Calculated properties

crystal & system & method & remark & result \\
\hline
a-SiO$_2$ with 4.1 F/nm² & reaction RuCp2 → Ru(C5H5)* + C5H5* (opening one of the surface's Si-O bonds; RuCp2 = bis(cyclopentadienyl)ruthenium), lateral cell area: 1.45 nm² & r2SCAN+rVV10 & one patch of a glass that a learned potential made; the slab has a lower form & Ru–O bond length of the newly formed bond in the product 2.02 angstrom; C–Si bond length of the newly formed bond in the product 1.86 angstrom \\
hydroxylated ZrO$_2$($\bar{1}$11) in the monoclinic phase, with 4.5 bridging OH/nm² & reaction Ru(acac)3 → Ru(acac)2* + acac* (Ru(acac)3 = tris(acetylacetonato)ruthenium), lateral cell area: 1.33 nm² & r2SCAN+rVV10 & - & Ru–O bond length of the newly formed bond in the product 1.99 angstrom; O–Zr bond length of the newly formed bond in the product 2.17 angstrom \\
hydroxylated m-HfO$_2$($\bar{1}$11) (2.3 terminal OH/nm², 2.3 bridging OH/nm²) & reaction O-H* + RuCp2 → O-Ru(C5H5)* + CpH (RuCp2 = bis(cyclopentadienyl)ruthenium), lateral cell area: 1.31 nm² & r2SCAN+rVV10 & the reference surface relaxed to a lower form & Ru–O bond length of the newly formed bond in the product 1.91 angstrom \\